an In adatom on Pt(100) was studied in r2SCAN+rVV10, where its energy change on exchange with a surface atom equals 0.354 eV.